First-principles data

SnS2, sheet, +1% biaxial strain in its plane; HSE06@PBE; calculated electronic band gap: 2.45 eV
rhombohedral NbTa₂VC₃ in R3m; DFT (PBEsol); heat of formation: -0.59 eV per atom